First-principles data

1. Li2BiAsF12 (P-1), +1.6% biaxial strain in the (001) plane: r2SCAN average volume per atom 12.7 Å3/atom
2. Nb3Mo4 (C2/m): PBEsol (remark: doubtful: it includes the strain energy of another functional's geometry) heat of formation -0.11 eV/atom
3. InGaN2 (P3m1): PET-OMat-S+D3(BJ) (machine-learned potential) average volume per atom 13.6 Å3/atom
4. GeSi2 (Cm): optB88-vdW calculated band-gap energy 0.47 eV
5. K3OCl (Pm-3m): GW (G₀W₀@PBE) calculated direct gap E_g,dir 2.832 eV
6. Ge5HfN8 (I-4): PBEsol density 6.494 g cm⁻³, nearest-neighbor distance averaged over all atoms 1.857 Å, lattice parameter along the a axis 6.956 Å, c 6.908 Å, average distance from the Hf site to its 4 nearest neighbors 1.998 Å
7. NaAsSeTe (P3m1): PBEsol density 3.831 g cm⁻³, nearest-neighbor distance averaged over all atoms 2.648 Å, lattice parameter along the a axis 4.613 Å, c 7.162 Å, average distance from the As site to its 4 nearest neighbors 2.655 Å
8. AgSbCl4 (C2/m), +2% biaxial strain in the (100) plane: PBE0 calculated direct gap E_g,dir 3.490 eV
9. LaFeO2S (P4/mmm): RPBE magnetic moment 0.68 Bohr magnetons per atom
10. InAlPSb (P-4m2), -3% uniaxial strain along [100], other dimensions held: PBEsol nearest-neighbor distance averaged over all atoms 2.512 Å, shortest Al–X distance (X in the first shell) 2.415 Å, longest Al–neighbour distance in the first coordination sphere 2.614 Å
11. Hg2STe (P4/nmm), at 3 GPa: PBEsol N(E) within ~0.2 eV of E_F 0.463 states/eV per atom
12. Bi2RuFeO6 (R3), +3.6% uniaxial strain along [0001], other dimensions held: PBEsol magnetic moment 0.39 Bohr magnetons per atom